Simulation summary

platinum copper oxide (PtCuO$_{2}$) (P2/m, no. 10)
functional: DFT-r2SCAN
mean distance from the Cu site to its 2 nearest neighbours: 1.912 Å

copper molybdenum oxide (CuMoO$_{4}$) (C2/c, no. 15)
functional: DFT-r2SCAN
mean distance from the Cu site to its 2 nearest neighbours: 1.920 Å

CuNCO (Pm, no. 6)
functional: rev-vdW-DF2
mean distance from the Cu site to its 2 nearest neighbours: 2.029 Å